PdAg<sub>3</sub> (I4/mmm, no. 139)
functional: r2SCAN meta-GGA
elastic constant C<sub>11</sub>: 149 GPa
elastic constant C<sub>12</sub>: 102 GPa
elastic constant C<sub>13</sub>: 111 GPa
elastic constant C<sub>33</sub>: 145 GPa
elastic constant C<sub>44</sub>: 57.6 GPa
elastic constant C<sub>66</sub>: 47.3 GPa

CaPtSb (Pnma)
functional: r2SCAN meta-GGA
elastic constant C<sub>11</sub>: 121 GPa
elastic constant C<sub>12</sub>: 49.3 GPa
elastic constant C<sub>13</sub>: 58.7 GPa
elastic constant C<sub>22</sub>: 165 GPa
elastic constant C<sub>23</sub>: 91.2 GPa
elastic constant C<sub>33</sub>: 159 GPa

magnesium selenite (MgSeO<sub>3</sub>) (Pnma, no. 62)
functional: r2SCAN meta-GGA
elastic constant C<sub>44</sub>: 68.4 GPa
elastic constant C<sub>55</sub>: 23.4 GPa
elastic constant C<sub>66</sub>: 25.8 GPa

LiThBiS (P4/nmm, no. 129)
functional: HSE06 hybrid DFT
calculated VBM–CBM gap: 0.55 eV

V6Mo5Sb (Immm)
functional: r2SCAN meta-GGA
3d-projected electron count per V site in the occupied bands: 3.9
barycentre of the filled part of the V 3d band referenced to the Fermi energy: -1.81 eV
4d-projected electron count per Mo site in the occupied bands: 5.4
barycentre of the filled part of the Mo 4d band referenced to the Fermi energy: -2.29 eV
5s-projected electron count per Sb site in the occupied bands: 1.4
barycentre of the filled part of the Sb 5s band referenced to the Fermi energy: -11.18 eV

ordered CaTe<sub>0.5</sub>Se<sub>0.5</sub> (P4/mmm, no. 123)
functional: r2SCAN+rVV10
5s-projected electron count per Te site in the occupied bands: 1.8
occupied Te 5s band centre relative to the VBM: -10.16 eV
5p-projected electron count per Te site in the occupied bands: 5.4
occupied Te 5p band centre relative to the VBM: -1.70 eV
4p-projected electron count per Se site in the occupied bands: 5.4
occupied Se 4p band centre relative to the VBM: -1.54 eV

Ba2Cu(PO4)2 (C2/m)
functional: r2SCAN meta-GGA
P–O nearest-neighbor distance: 1.52 Å
Cu–O nearest-neighbor distance: 1.94 Å
Ba–O nearest-neighbor distance: 2.63 Å

Ti5Sn3Si (P63/mcm)
functional: r2SCAN meta-GGA
DOS at the Fermi level: 0.65 per eV per atom

ZrCuGe2 (P4/nmm)
functional: r2SCAN meta-GGA
interband ε<sub>2</sub> at 3 eV: 17
interband ε<sub>2</sub> at 5 eV: 11

Cs<sub>2</sub>Mg(H<sub>2</sub>P<sub>2</sub>O<sub>7</sub>)<sub>2</sub>·2H<sub>2</sub>O (P-1, no. 2)
functional: r2SCAN shifted to the HSE06 gap
lowest photon energy with direct absorption coefficient α<sub>dir</sub> ≥ 1 μm⁻¹: 8.19 eV
calculated E<sub>onset</sub> − E<sub>g</sub>: 0.89 eV
lowest photon energy with direct absorption coefficient α<sub>dir</sub> ≥ 10 μm⁻¹: 9.17 eV
direct-transition absorption coefficient α(589 nm): 0.00 per μm
ideal solar cell efficiency for a 0.5 μm thick absorber with direct absorption only: 0.0 %

TaNiZn (P-62m)
functional: r2SCAN meta-GGA
G-modulus: 85.7 GPa
Young's modulus of elasticity: 224 GPa
Poisson's ratio (μ): 0.31
theoretical density: 12.3 g/cc
bulk modulus (K): 195 GPa
universal anisotropy index (5G_V/G<sub>R</sub> + K<sub>V</sub>/K<sub>R</sub> − 6): 0.25

Na<sub>2</sub>NpTe<sub>3</sub> (C2/m, no. 12)
functional: r2SCAN+rVV10
density-of-states mass of conduction electrons: 14 m0
effective DOS N<sub>c</sub> (T = 300 K): 1.3e+21 per cm³
energy offset of the next same-spin conduction band: 0.02 eV
effective mass of holes: 4.8 m0
DOS effective mass m*<sub>DOS</sub> (holes): 6.6 m0
effective valence band density of states (300 K): 4.3e+20 per cm³

VIr2Pd (Amm2), 193Ir Mössbauer spectrum
functional: r2SCAN meta-GGA
mean IS (vs. metallic Ir): 0.72 mm/s

BaZn2AlSi (Imm2)
functional: r2SCAN meta-GGA
elastic constant C<sub>11</sub>: 113 GPa
elastic constant C<sub>12</sub>: 33.4 GPa
elastic constant C<sub>13</sub>: 42.7 GPa
elastic constant C<sub>22</sub>: 95.9 GPa
elastic constant C<sub>23</sub>: 37.9 GPa
elastic constant C<sub>33</sub>: 98.4 GPa

VMnFe2 (F-43m)
functional: r2SCAN meta-GGA
magnetisation μ<sub>0M</sub>: 1.27 T
spin polarization ratio at the Fermi level: -59 %

EuAgIn (Imm2, no. 44), Mössbauer hyperfine parameters of 151Eu
functional: r2SCAN meta-GGA
average isomer shift relative to EuF<sub>3</sub>: -8.9 mm/s